Calculated properties

1. Sn(100) bonded to MoC(10−10): r²SCAN+rVV10 work of separation 2.13 J m-2, adhesion energy W_ad (capped at twice the metal's surface energy) 1.19 J m-2, equilibrium contact angle 0 degrees, interlayer distance at the interface 2.12 angstrom
2. I41/amd Mo2N(101) on F-43m ScPtSb(110): r²SCAN+rVV10 (remark: this method failed a lab check: work of separation) work of separation 3.15 J m-2
3. C2/m Ta2Te3(20-1) on Fm-3m YH2(110): r²SCAN+rVV10 work of separation 1.20 J m-2, shortest interatomic distance across the interface 2.97 angstrom, contact potential difference Φ(Ta2Te3) − Φ(YH2) 3.12 eV
4. orthorhombic Ba2ZnBi2(011) with a tetragonal In2S3(001) overlayer: r²SCAN+rVV10 work of separation 0.93 J m-2, shortest interatomic distance across the interface 2.57 angstrom, interfacial dipole 1.27 eV
5. Bi(0001) bonded to diamond-type C(111): r²SCAN+rVV10 (remark: this method failed its lab check) work of separation 0.33 J m-2, adhesion energy W_ad (capped at twice the metal's surface energy) 0.33 J m-2, equilibrium contact angle 86 degrees; vs experiment: Bi on C (graphite): work of adhesion 0.095 J/m² (liquid metal, contact angle)
6. body-centered cubic Ta(100) with a MgCu2-type HfMo2(100) overlayer: r²SCAN+rVV10 work of separation 5.25 J m-2, shortest interatomic distance across the interface 2.50 angstrom, contact potential difference Φ(HfMo2) − Φ(Ta) -0.15 eV
7. PbFCl-type LaSF(001) with a rhombohedral AgInO2(01-12) overlayer: r²SCAN+rVV10 work of separation 0.92 J m-2, shortest interatomic distance across the interface 2.20 angstrom, interfacial dipole -0.07 eV
8. double-layer CrO2F2: r²SCAN+rVV10 work of separation 0.255 J m-2, interlayer shear stiffness 39.9 GPa/nm, spacing between the closest atomic planes of the two layers 1.207 angstrom
9. orthorhombic FeB(110) with a cubic HfB12(110) overlayer: r²SCAN+rVV10 work of separation 3.88 J m-2, shortest interatomic distance across the interface 1.77 angstrom, contact potential difference Φ(HfB12) − Φ(FeB) -0.79 eV
10. rhombohedral Al2O3(0001) with a hexagonal Ti2AlC(0001) overlayer: r²SCAN+rVV10 (remark: this method failed a lab check: work of separation) work of separation 1.74 J m-2
11. monoclinic Li3TaO4(010) with a tetragonal TiAl(110) overlayer: r²SCAN+rVV10 (remark: this method failed a lab check: work of separation) work of separation 1.46 J m-2
12. RuAl(110) bonded to ScN(001): r²SCAN+rVV10 (remark: this method failed its lab check) work of separation 1.74 J m-2, adhesion energy W_ad (capped at twice the metal's surface energy) 1.74 J m-2, equilibrium contact angle 111 degrees
13. C2/c Y2SiO5(10-1) on F-43m YNiBi(100): r²SCAN+rVV10 work of separation 1.38 J m-2, shortest interatomic distance across the interface 1.86 angstrom, interfacial dipole -1.27 eV
14. cubic LaAlO3(110) with a cubic Sr3SnO(110) overlayer: r²SCAN+rVV10 (remark: this method failed a lab check: work of separation) work of separation 0.92 J m-2
15. RuAl(110) bonded to Sr-terminated SrZrO3(101): r²SCAN+rVV10 (remark: this method failed a lab check: a work of adhesion's change between two substrates) work of separation 1.13 J m-2, adhesion energy W_ad (capped at twice the metal's surface energy) 1.13 J m-2, equilibrium contact angle 126 degrees
16. hexagonal AlN(10-10) with a rhombohedral Bi(01-12) overlayer: r²SCAN+rVV10 (remark: this method failed a lab check: work of separation) work of separation 0.85 J m-2
17. layered LiNbO2(0001) with an orthorhombic Li2PdO2(011) overlayer: r²SCAN+rVV10 work of separation 1.41 J m-2, shortest interatomic distance across the interface 1.93 angstrom, interfacial dipole 0.80 eV
18. P63/mmc WSe2(0001) on F-43m LiAlGe(110): r²SCAN+rVV10 work of separation 0.32 J m-2, shortest interatomic distance across the interface 2.81 angstrom, interfacial dipole 0.08 eV
19. monoclinic AsS2(100) with a hexagonal NbSi2(0001) overlayer: r²SCAN+rVV10 (remark: this method failed a lab check: work of separation) work of separation 2.16 J m-2
20. tetragonal MgF2(110) with a CaF2-type NiSi2(110) overlayer: r²SCAN+rVV10 (remark: this method failed a lab check: work of separation) work of separation 0.35 J m-2
21. CuZn(110) bonded to PtSi(210): r²SCAN+rVV10 work of separation 2.45 J m-2, adhesion energy W_ad (capped at twice the metal's surface energy) 2.45 J m-2, equilibrium contact angle 59 degrees, interlayer distance at the interface 1.58 angstrom
22. Ag(111) bonded to Si-terminated Mo5Si3(110): r²SCAN+rVV10 work of separation 2.06 J m-2, adhesion energy W_ad (capped at twice the metal's surface energy) 2.06 J m-2, equilibrium contact angle 49 degrees, interlayer distance at the interface 1.84 angstrom
23. tetragonal ZnSnP2(101) with a hexagonal Hf(0001) overlayer: r²SCAN+rVV10 (remark: this method failed a lab check: work of separation) work of separation 2.96 J m-2
24. face-centered cubic Ac(100) with a hexagonal WN(10-12) overlayer: r²SCAN+rVV10 work of separation 2.60 J m-2, shortest interatomic distance across the interface 2.77 angstrom, contact potential difference Φ(WN) − Φ(Ac) 1.76 eV